Task: estimate the r2SCAN+rVV10 result for the band of the bend of OH bonded to In and Si (one mode per cell) at the reacting site before the step In-O-H* + HfCl4 → In-O-HfCl3* + HCl (earlier: InMe3 binds at O-H and loses Me as CH4, then H2O replaces the grafted group's Me with OH, releasing CH4 (twice)) on SiO2(101) (α-cristobalite, 4.9 single silanols/nm²) (1.6 nm² cell) (remark: such values missed their lab check in r2SCAN+rVV10).
Answer: ν̃_harm 1111 cm-1